First-principles data

1. Cu7Au2 (#162): SevenNet-l3i5 (machine-learned potential) elastic constant C44 32.74 GPa, Poisson's ratio (Hill average) 0.407, longitudinal speed of sound in a polycrystal 4.176 km/s, transverse speed of sound in a polycrystal 1.655 km/s, elastic Debye temperature 234.7 K
2. LaIrH6 (#166), lattice fixed to that of LaCrH6: GGA-PBEsol elastic constant C44 43.20 GPa, Poisson's ratio (Hill average) 0.236, longitudinal speed of sound in a polycrystal 4.243 km/s, transverse speed of sound in a polycrystal 2.495 km/s, elastic Debye temperature 396.5 K
3. Cd2AlIn3Se8 (R-3m): MACE-MPA-0+D3(BJ) (machine-learned potential) elastic constant C44 14.12 GPa, Poisson's ratio (Hill average) 0.373, longitudinal speed of sound in a polycrystal 3.701 km/s, transverse speed of sound in a polycrystal 1.664 km/s, elastic Debye temperature 190.1 K
4. ScAgTe2 (#156): MACE-MPA-0 (machine-learned potential) elastic constant C44 10.13 GPa, Poisson's ratio (Hill average) 0.364, longitudinal speed of sound in a polycrystal 3.234 km/s, transverse speed of sound in a polycrystal 1.496 km/s, elastic Debye temperature 161.9 K
5. HfPd4In3 (#166): PET-OMAD-S (machine-learned potential) elastic constant C44 29.53 GPa, Poisson's ratio (Hill average) 0.385, longitudinal speed of sound in a polycrystal 3.958 km/s, transverse speed of sound in a polycrystal 1.712 km/s, elastic Debye temperature 222.9 K
6. LiVPtHg (#216): GGA-PBEsol elastic constant C44 67.24 GPa, Poisson's ratio (Hill average) 0.391, longitudinal speed of sound in a polycrystal 3.954 km/s, transverse speed of sound in a polycrystal 1.675 km/s, elastic Debye temperature 229.3 K
7. Ru2HfVN4 (R3m): PET-OMat-S (machine-learned potential) elastic constant C44 27.27 GPa, Poisson's ratio (Hill average) 0.378, longitudinal speed of sound in a polycrystal 5.627 km/s, transverse speed of sound in a polycrystal 2.496 km/s, elastic Debye temperature 386.9 K
8. FePdF6 (#148): SevenNet-l3i5 (machine-learned potential) elastic constant C44 31.10 GPa, Poisson's ratio (Hill average) 0.104, longitudinal speed of sound in a polycrystal 3.296 km/s, transverse speed of sound in a polycrystal 2.192 km/s, elastic Debye temperature 297.2 K
9. V4AuAlGe2 (P-6m2): MACE-MPA-0 (machine-learned potential) elastic constant C44 39.07 GPa, Poisson's ratio (Hill average) 0.400, longitudinal speed of sound in a polycrystal 4.907 km/s, transverse speed of sound in a polycrystal 2.003 km/s, elastic Debye temperature 273.4 K
10. In2Ga2PSb3 (#115), lattice fixed to that of In2Al2PSb3: r²SCAN elastic constant C44 37.61 GPa, Poisson's ratio (Hill average) 0.254, longitudinal speed of sound in a polycrystal 4.123 km/s, transverse speed of sound in a polycrystal 2.368 km/s, elastic Debye temperature 252.4 K
11. Pt8Pb (#139): SevenNet-l3i5 (machine-learned potential) elastic constant C44 49.35 GPa, Poisson's ratio (Hill average) 0.420, longitudinal speed of sound in a polycrystal 3.487 km/s, transverse speed of sound in a polycrystal 1.292 km/s, elastic Debye temperature 171.2 K
12. Ti3V3MoNi (#148): MACE-MPA-0 (machine-learned potential) elastic constant C44 30.00 GPa, Poisson's ratio (Hill average) 0.377, longitudinal speed of sound in a polycrystal 4.993 km/s, transverse speed of sound in a polycrystal 2.219 km/s, elastic Debye temperature 306.5 K
13. Hf5Ni4Ge (P4/mmm): PET-OMat-S (machine-learned potential) elastic constant C44 11.55 GPa, Poisson's ratio (Hill average) 0.431, longitudinal speed of sound in a polycrystal 3.645 km/s, transverse speed of sound in a polycrystal 1.267 km/s, elastic Debye temperature 168.5 K
14. Ti2Co2Cu2GaAl (#115): SevenNet-l3i5 (machine-learned potential) (remark: doubtful: it relaxed to a cell whose proportions differ from the given one's by over 8%) elastic constant C44 62.86 GPa, Poisson's ratio (Hill average) 0.405, longitudinal speed of sound in a polycrystal 5.160 km/s, transverse speed of sound in a polycrystal 2.062 km/s, elastic Debye temperature 296.8 K
15. K5CuAs2 (#166): MACE-MPA-0 (machine-learned potential) elastic constant C44 3.18 GPa, Poisson's ratio (Hill average) 0.321, longitudinal speed of sound in a polycrystal 2.889 km/s, transverse speed of sound in a polycrystal 1.483 km/s, elastic Debye temperature 156.6 K
16. Ta3Y2S6 (R32): PET-MAD-S 1.6 (machine-learned potential) elastic constant C44 83.68 GPa, Poisson's ratio (Hill average) 0.242, longitudinal speed of sound in a polycrystal 5.315 km/s, transverse speed of sound in a polycrystal 3.100 km/s, elastic Debye temperature 383.6 K
17. Cd4ZnSeTe4 (#160): Stillinger-Weber (force field) elastic constant C44 18.86 GPa, Poisson's ratio (Hill average) 0.300, longitudinal speed of sound in a polycrystal 3.610 km/s, transverse speed of sound in a polycrystal 1.929 km/s, elastic Debye temperature 203.2 K
18. GdCoGe3 (I4mm): SevenNet-l3i5 (machine-learned potential) elastic constant C44 16.38 GPa, Poisson's ratio (Hill average) 0.397, longitudinal speed of sound in a polycrystal 4.033 km/s, transverse speed of sound in a polycrystal 1.664 km/s, elastic Debye temperature 213.2 K
19. Ag2CuAl (#123), lattice fixed to that of Ni2CuAl: EAM (force field) (remark: doubtful: it relaxed to a cell whose proportions differ from the given one's by over 8%) elastic constant C44 89.57 GPa, Poisson's ratio (Hill average) 0.394, longitudinal speed of sound in a polycrystal 5.444 km/s, transverse speed of sound in a polycrystal 2.274 km/s, elastic Debye temperature 330.3 K
20. Zn2SeO (#115): MACE-MPA-0 (machine-learned potential) elastic constant C44 34.93 GPa, Poisson's ratio (Hill average) 0.344, longitudinal speed of sound in a polycrystal 4.635 km/s, transverse speed of sound in a polycrystal 2.261 km/s, elastic Debye temperature 293.6 K
21. CeLi2In (#123): PET-OMat-S (machine-learned potential) (remark: doubtful: it relaxed to a cell whose proportions differ from the given one's by over 8%) elastic constant C44 30.17 GPa, Poisson's ratio (Hill average) 0.134, longitudinal speed of sound in a polycrystal 3.306 km/s, transverse speed of sound in a polycrystal 2.149 km/s, elastic Debye temperature 249.3 K
22. Y4SnN5 (I4/m): PET-MAD-S 1.6 (machine-learned potential) elastic constant C44 107.1 GPa, Poisson's ratio (Hill average) 0.197, longitudinal speed of sound in a polycrystal 6.786 km/s, transverse speed of sound in a polycrystal 4.171 km/s, elastic Debye temperature 561.2 K
23. PdRu8 (I4/mmm): MACE-MPA-0 (machine-learned potential) elastic constant C44 220.7 GPa, Poisson's ratio (Hill average) 0.240, longitudinal speed of sound in a polycrystal 6.556 km/s, transverse speed of sound in a polycrystal 3.837 km/s, elastic Debye temperature 523.4 K
24. InGaAl5P7 (#160): PET-OMAD-S (machine-learned potential) elastic constant C44 34.98 GPa, Poisson's ratio (Hill average) 0.282, Vickers hardness (empirical estimate) 6.093 GPa, longitudinal speed of sound in a polycrystal 6.635 km/s, transverse speed of sound in a polycrystal 3.656 km/s, elastic Debye temperature 439.2 K